DFT results

MACE-MPA-0 (machine-learned potential) run on beta-SrSi₂(110) surface (space group No. 141), 7.8 Å film finished: surface energy = 0.68 J/m²
PBEsol run on VGeSn(010) surface (space group No. 43), 11.2 Å film finished: surface energy = 1.12 J/m²
PBEsol run on hexagonal WSi₂(0001) surface (space group No. 180), 6.6 Å film finished: surface energy = 2.26 J/m²
MACE-MPA-0 (machine-learned potential) run on hafnium molybdenum nitride HfMoN₂ (space group No. 187), (112̄0) face, 5.9 Å film finished: surface energy = 1.48 J/m²
MS2 run on Ga2AlNAs2 (space group I-4m2), (100) surface, 5.6 Å film (remark: doubtful: it includes the strain energy of another functional's geometry) finished: surface energy = 0.86 J/m²
PBEsol run on ordered Zr₀.₅Ti₀.₅N(112̄0) surface (space group No. 187), 7.7 Å film finished: surface energy = 2.93 J/m²
PBE run on ordered GaP₀.₅As₀.₅(112̄0) surface (space group No. 156), 3.9 Å film (remark: doubtful: it includes the strain energy of another functional's geometry) finished: surface energy = 0.45 J/m²
PET-MAD-S 1.6 (machine-learned potential) run on GeSb₂Te₄(101̄1) surface (space group No. 166), 11.0 Å film finished: surface energy = 0.22 J/m²
r²SCAN run on gallium sulfide Ga₂S₃ (space group No. 148), (112̄0) face, 9.3 Å film (remark: doubtful: the cells may differ in a second way, such as a distortion that only some of them made, so their differences needn't come from the stated change) finished: surface energy = 0.03 J/m²
PBEsol run on palladium selenide PdSe (space group No. 194), (112̄0) face, 3.8 Å film finished: surface energy = 0.54 J/m²
MACE-MPA-0+D3(BJ) (machine-learned potential) run on rubidium lithium iron fluoride Rb₂LiFeF₆ (space group No. 164), (112̄0) face, 12.1 Å film finished: surface energy = 0.46 J/m²
LDA run on CoRu intermetallic (space group No. 166), (112̄0) face, 6.4 Å film (remark: doubtful: it includes the strain energy of another functional's geometry) finished: surface energy = 3.43 J/m²